Simulation summary

crystal  system  theory  remark  result
low-density a-InGaZnO₄ (ρ = 4.75 g/cm³)  O atom (bonded to 2 Ga and 1 Zn; 3.84 Å from the defect) at an O vacancy (charge 0; the missing O was bonded to 1 In, 1 Ga and 1 Zn; nearest metals In at 1.7 Å, Ga at 1.7 Å, Zn at 2.4 Å, Ga at 3.0 Å and Zn at 3.7 Å)  HSE06 on r2SCAN geometries  such values missed their lab check; a learned potential made the glass  quadrupole coupling C_Q of ¹⁷O 5.00 MHz
amorphous phase of In-Ga-Zn-O with 4:2:3 cation stoichiometry  O atom (bonded to 1 In and 3 Zn; 2.83 Å from the defect) at an O vacancy (charge 0; the missing O was bonded to 1 In, 1 Ga and 1 Zn; nearest metals Ga at 1.5 Å, In at 1.7 Å, Zn at 2.3 Å, In at 3.2 Å and Zn at 3.4 Å)  r²SCAN  such values missed their lab check; a learned potential made the glass  quadrupole coupling C_Q of ¹⁷O -1.69 MHz; field-gradient asymmetry η 0.65
amorphous phase of In-Ga-Zn-O with 1:3:2 cation stoichiometry  O atom (bonded to 1 In and 2 Ga at 1.84 to 2.24 Å), defect-free, quenched sample 5  r2SCAN with semicore states  such values missed their lab check; a learned potential made the glass  quadrupole coupling C_Q of ¹⁷O 4.59 MHz
amorphous Ga2O3  O atom (of a hydroxyl; neighbours Ga at 1.90 Å (which has 4 O), Ga at 1.91 Å (5 O); H at 1.014 Å; 1.01 Å from the defect) at an O vacancy holding two H (charge +2; as one H on metal and a hydroxyl; the missing O was bonded to 4 Ga; nearest metals Ga at 1.8 Å, Ga at 2.1 Å, Ga at 2.2 Å, Ga at 2.4 Å and Ga at 3.3 Å)  r²SCAN  such values missed their lab check; a learned potential made the glass  quadrupole coupling C_Q of ¹⁷O 5.42 MHz; field-gradient asymmetry η 0.39
amorphous In-Ga-Zn oxide (In:Ga:Zn = 2:1:1)  O atom (bonded to 1 In, 2 Ga and 1 Zn at 1.90 to 2.27 Å), defect-free, quenched sample 7  r²SCAN  such values missed their lab check; a learned potential made the glass  quadrupole coupling C_Q of ¹⁷O 4.30 MHz; field-gradient asymmetry η 0.39
amorphous phase of In-Ga-Zn-O with 1:1:4 cation stoichiometry  O atom (bonded to 1 In, 1 Ga and 1 Zn; 3.84 Å from the defect) at interstitial H (charge +1; as a hydroxyl; nearest metals Ga at 2.4 Å, Zn at 2.6 Å, In at 2.6 Å, Ga at 3.1 Å and Ga at 3.5 Å)  LAK on r2SCAN geometries  such values missed their lab check; a learned potential made the glass  quadrupole coupling C_Q of ¹⁷O 4.94 MHz
amorphous phase of In-Ga-Zn-O with 1:3:6 cation stoichiometry  O atom (bonded to 1 Ga and 2 Zn at 1.81 to 1.96 Å), defect-free, quenched sample 4  HSE06 on r2SCAN geometries  such values missed their lab check; a learned potential made the glass  quadrupole coupling C_Q of ¹⁷O 5.00 MHz
amorphous gallium-zinc oxide (5:1 Ga:Zn)  O atom (bonded to 1 Ga and 3 Zn; 2.65 Å from the defect) at an O vacancy (charge 0; the missing O was bonded to 2 Ga and 2 Zn; nearest metals Ga at 1.5 Å, Ga at 1.7 Å, Zn at 2.5 Å, Zn at 2.6 Å and Ga at 3.3 Å)  r²SCAN  such values missed their lab check; a learned potential made the glass  quadrupole coupling C_Q of ¹⁷O 2.57 MHz; field-gradient asymmetry η 0.59
amorphous phase of In-Ga-Zn-O with 2:3:1 cation stoichiometry  O atom (bonded to 1 In, 1 Ga and 1 Zn at 1.82 to 2.13 Å), defect-free, quenched sample 1  LAK on r2SCAN geometries  such values missed their lab check; a learned potential made the glass  quadrupole coupling C_Q of ¹⁷O 4.53 MHz
amorphous gallium-zinc oxide (1:2 Ga:Zn)  O atom (bonded to 4 Zn at 1.93 to 2.02 Å), defect-free, quenched sample 1  LAK on r2SCAN geometries  such values missed their lab check; a learned potential made the glass  quadrupole coupling C_Q of ¹⁷O -1.72 MHz
amorphous phase of In-Ga-Zn-O with 2:1:3 cation stoichiometry  O atom (bonded to 1 In, 1 Ga and 2 Zn at 1.90 to 2.23 Å), defect-free, quenched sample 2  LAK on r2SCAN geometries  such values missed their lab check; a learned potential made the glass  quadrupole coupling C_Q of ¹⁷O 3.84 MHz
amorphous phase of In-Ga-Zn-O with 1:2:1 cation stoichiometry  O atom (bonded to 1 In, 2 Ga and 1 Zn; 3.94 Å from the defect) at interstitial H (charge -1; as a hydroxyl; nearest metals Zn at 2.5 Å, Zn at 2.5 Å, Zn at 2.5 Å, Ga at 3.2 Å and Ga at 3.2 Å)  r²SCAN  such values missed their lab check; a learned potential made the glass; metals trap two of the electrons, and in HSE06 such forms are almost never as stable as charge +1; includes a lasting rearrangement of the glass  quadrupole coupling C_Q of ¹⁷O 2.57 MHz; field-gradient asymmetry η 0.75
amorphous phase of In-Ga-Zn-O with 2:1:2 cation stoichiometry  O atom (bonded to 1 In, 1 Ga and 2 Zn at 1.86 to 2.19 Å), defect-free, quenched sample 3  r²SCAN  such values missed their lab check; a learned potential made the glass  quadrupole coupling C_Q of ¹⁷O 2.72 MHz; field-gradient asymmetry η 0.46
amorphous In-Ga-Zn oxide (In:Ga:Zn = 3:1:2)  O atom (bonded to 3 In and 1 Ga; to 2 In and 1 Ga without the defect; 2.89 Å from the defect) at an O vacancy (charge 0; the missing O was bonded to 2 In and 2 Zn; nearest metals Zn at 1.7 Å, In at 2.0 Å, Zn at 2.3 Å, In at 2.5 Å and In at 3.2 Å)  LAK on r2SCAN geometries  such values missed their lab check; a learned potential made the glass; it may ionize in a larger cell  quadrupole coupling C_Q of ¹⁷O 2.72 MHz
amorphous phase of In-Ga-Zn-O with 2:2:1 cation stoichiometry  O atom (bonded to 3 In and 1 Ga; 3.79 Å from the defect) at interstitial H (charge -1; as H on metal; nearest metals Zn at 1.9 Å, In at 1.9 Å, In at 2.1 Å, In at 3.2 Å and In at 3.3 Å)  r²SCAN  such values missed their lab check; a learned potential made the glass; usually not the lowest form at this charge  quadrupole coupling C_Q of ¹⁷O -2.77 MHz; field-gradient asymmetry η 0.46
amorphous indium-zinc oxide (1:1 In:Zn)  O atom (bonded to 2 In and 2 Zn at 2.09 to 2.13 Å), defect-free, quenched sample 3  HSE06 on r2SCAN geometries  such values missed their lab check; a learned potential made the glass  quadrupole coupling C_Q of ¹⁷O 3.43 MHz
amorphous In-Ga-Zn oxide (In:Ga:Zn = 5:1:3)  O atom (bonded to 2 In and 2 Zn; 3.40 Å from the defect) at interstitial H (charge +1; as a hydroxyl; nearest metals Zn at 2.2 Å, Ga at 2.5 Å, In at 2.7 Å, In at 2.7 Å and In at 2.7 Å)  r²SCAN  such values missed their lab check; a learned potential made the glass; the structure isn't a minimum in HSE06; the sign means little, as η is near 1  quadrupole coupling C_Q of ¹⁷O 2.15 MHz; field-gradient asymmetry η 0.94
amorphous indium-gallium oxide (3:1 In:Ga)  O atom (bonded to 2 In and 1 Ga; 2.70 Å from the defect) at an O vacancy (charge +2; the missing O was bonded to 2 In and 1 Ga; nearest metals In at 2.4 Å, In at 2.5 Å, Ga at 3.0 Å, In at 3.2 Å and Ga at 3.4 Å)  HSE06 on r2SCAN geometries  such values missed their lab check; a learned potential made the glass  quadrupole coupling C_Q of ¹⁷O 6.01 MHz
amorphous phase of In-Ga-Zn-O with 3:1:1 cation stoichiometry  O atom (of a hydroxyl; neighbours In at 2.25 Å (which has 6 O), In at 2.37 Å (6 O); H at 0.968 Å; 0.97 Å from the defect) at interstitial H (charge -1; as a hydroxyl; nearest metals In at 2.7 Å, In at 2.7 Å, In at 3.0 Å, In at 3.3 Å and In at 3.5 Å)  r²SCAN  such values missed their lab check; a learned potential made the glass; it may ionize in a larger cell; metals trap two of the electrons, and in HSE06 such forms are almost never as stable as charge +1; the sign means little, as η is near 1  quadrupole coupling C_Q of ¹⁷O 7.26 MHz; field-gradient asymmetry η 0.79
a-In₂O₃  O atom (bonded to 4 In; 3.52 Å from the defect) at interstitial H (charge +1; as a hydroxyl; nearest metals In at 2.7 Å, In at 2.7 Å, In at 2.8 Å, In at 3.1 Å and In at 3.3 Å)  LAK on r2SCAN geometries  such values missed their lab check; a learned potential made the glass; includes a lasting rearrangement of the glass  quadrupole coupling C_Q of ¹⁷O -2.23 MHz
amorphous In-Ga oxide (In:Ga = 1:5)  O atom (bonded to 1 In and 2 Ga at 1.86 to 2.25 Å), defect-free, quenched sample 1  HSE06 on r2SCAN geometries  such values missed their lab check; a learned potential made the glass  quadrupole coupling C_Q of ¹⁷O 4.13 MHz
amorphous phase of In-Ga-Zn-O with 4:1:1 cation stoichiometry  O atom (bonded to 2 In, 1 Ga and 1 Zn at 1.90 to 2.32 Å), defect-free, quenched sample 3  r²SCAN  such values missed their lab check; a learned potential made the glass  quadrupole coupling C_Q of ¹⁷O -2.93 MHz; field-gradient asymmetry η 0.47
amorphous indium-gallium oxide (1:2 In:Ga)  O atom (bonded to 2 In and 2 Ga at 1.86 to 2.33 Å), defect-free, quenched sample 1  LAK on r2SCAN geometries  such values missed their lab check; a learned potential made the glass  quadrupole coupling C_Q of ¹⁷O 2.94 MHz
amorphous phase of In-Ga-Zn-O with 5:1:6 cation stoichiometry  O atom (bonded to 2 In and 2 Zn at 2.01 to 2.59 Å), defect-free, quenched sample 2  LAK on r2SCAN geometries  such values missed their lab check; a learned potential made the glass  quadrupole coupling C_Q of ¹⁷O 2.68 MHz
amorphous indium-zinc oxide (1:3 In:Zn)  O atom (bonded to 1 In and 3 Zn at 1.91 to 2.15 Å), defect-free, quenched sample 1  LAK on r2SCAN geometries  such values missed their lab check; a learned potential made the glass  quadrupole coupling C_Q of ¹⁷O 2.68 MHz
amorphous In-Zn oxide (In:Zn = 1:5)  O atom (bonded to 1 In and 3 Zn; to 4 Zn without the defect; 3.01 Å from the defect) at interstitial H (charge -1; as H on metal; nearest metals Zn at 1.6 Å, Zn at 1.7 Å, Zn at 2.4 Å, Zn at 2.6 Å and Zn at 3.1 Å)  LAK on r2SCAN geometries  such values missed their lab check; a learned potential made the glass; usually not the lowest form at this charge  quadrupole coupling C_Q of ¹⁷O -1.15 MHz
amorphous indium-gallium oxide (2:1 In:Ga)  O atom (of a hydroxyl; neighbours Ga at 1.91 Å (which has 5 O), In at 2.32 Å (6 O); H at 0.973 Å; 0.97 Å from the defect) at interstitial H (charge +1; as a hydroxyl; nearest metals Ga at 2.4 Å, In at 2.7 Å, Ga at 2.8 Å, Ga at 3.0 Å and In at 3.2 Å)  LAK on r2SCAN geometries  such values missed their lab check; a learned potential made the glass  quadrupole coupling C_Q of ¹⁷O 7.21 MHz; field-gradient asymmetry η 0.76
amorphous phase of In-Ga-Zn-O with 10:1:1 cation stoichiometry  O atom (bonded to 4 In; 2.87 Å from the defect) at interstitial H (charge +1; as a hydroxyl; nearest metals Zn at 2.2 Å, In at 2.6 Å, In at 2.7 Å, In at 2.8 Å and In at 2.9 Å)  LAK on r2SCAN geometries  such values missed their lab check; a learned potential made the glass  quadrupole coupling C_Q of ¹⁷O 3.39 MHz